Computed values

formula  space group  system  method  remark  result
cyclo[C(CH3)N(CH3)SiHN(CH3)] adsorbed on Ni(111)  -  -  r2SCAN+rVV10//rev-vdW-DF2  the same calculation in rev-vdW-DF2 missed its lab check; some starts fell apart, so it may be short-lived  formation energy with CH₄(g), NH₃(g), SiH₄(g) and H₂(g) as reference species 2.93 eV
monoclinic HfO2  P21/c  La on Hf's site next to N on O's site, charge -1, spin 1/2, on the O site with 4 Hf at a mean 2.20 Å, about C1 symmetry, nucleus: Hf with 6 O at 2.04 to 2.29 Å and 1 N at 2.22 Å, 2.22 Å from the atom with the most spin  hybrid DFT (HSE06)  this charge is never the stable one; the isotropic part lacks core polarization  ¹⁷⁷Hf HFC principal value Aii (lowest in magnitude) -9.37 MHz; ¹⁷⁷Hf A-tensor eigenvalue of intermediate magnitude -12.6 MHz; hafnium-177 hyperfine interaction tensor eigenvalue farthest from zero -13.4 MHz
beta-gallium oxide  C2/m  Tc substituting for Ga, charge +2, spin 1, on the Ga site with 6 O at a mean 2.00 Å, about C1 symmetry, nucleus: Tc with 6 O at 1.84 to 2.05 Å, part of the defect and with the most spin  PBEsol on HSE06 geometries  not checked against measurements  CQ(⁹⁹Tc) 34.0 MHz
bimolecular gas-phase abstraction step H + Si(CH₃)₄ → Si(CH₂)(CH₃)₃ + H₂  -  -  transition-state theory with Eckart tunneling on ωB97M-V//ωB97X-D3(BJ)  -  log10 per-collision reaction probability (HPL, 100 °C) -6.2; log10 per-collision reaction probability (HPL, 200 °C) -5.2; log10 per-collision reaction probability (HPL, 300 °C) -4.6; log10 per-collision reaction probability (HPL, 400 °C) -4.1
indium(III) phosphide  -  indium-on-phosphorus antisite defect (InP), charge +3, spin 1/2, about Cs symmetry, nucleus: P with 4 In at 2.54 to 2.56 Å, 7.39 Å from the atom with the most spin, mean of 2 alike  DD-PBE0 on HSE06 geometries  this charge is never the stable one; the isotropic part lacks core polarization  isotropic component of the phosphorus-31 hyperfine tensor 18.8 MHz; axial hyperfine parameter b of phosphorus-31 (with A∥ = a + 2b) 5.68 MHz
a 2-atom Re cluster on monolayer MoSe2  -  lowest form found, unreacted with the surface  HSE06+D3(BJ)//r2SCAN+rVV10  the same calculation in r2SCAN+rVV10 missed its lab check; rests on an intact structure that is metastable against reacting with the surface  energy gain per atom on clustering of isolated adatoms (positive if clustering is favorable) 1.34 eV; dissociation energy for loss of one atom as an isolated adatom 2.69 eV; Eb/n relative to isolated gas-phase atoms (positive = bound) 2.59 eV
C at an interstitial site near the interface of nitrided SiO₂ on 4H-SiC(112̄0)  -  0.9 Å into the amorphous SiO2 from interface 2, bonded to 1 N at charge +2, bonded to 1 H + 1 O + 2 Si at charge -2, Fermi level at the VBM of 4H-SiC, against graphite  hybrid DFT (HSE06)  one site in one model; not checked against measurements  ΔEf, charge state +2 4.35 eV; ΔEf, charge state +1 4.32 eV; ΔEf, charge state 0 4.48 eV
hydroxyl-covered (0001) face of alpha-Al₂O₃ with 15.3 bridged OH groups/nm²  -  band of the scissor of CH2 bonded to two C (mixed with the bend of CH bonded to two C and Ru; 2 modes per cell) at the reacting site after the step Ru(chd)(CO)3 → Ru(chd)(CO)2* + CO (chd = 1,3-cyclohexadiene), 1.4 nm² cell  rev-vdW-DF2  such values missed their lab check in r2SCAN+rVV10; the product may have lower forms  intensity-weighted average harmonic wavenumber 1446 cm⁻¹